DFT results

Crystal; Space group; Functional; Closest La–S contact distance [Å]; Closest Ba–S contact distance [Å]
Ba5LaS6; C2/m; r²SCAN+rVV10; 2.98; 3.14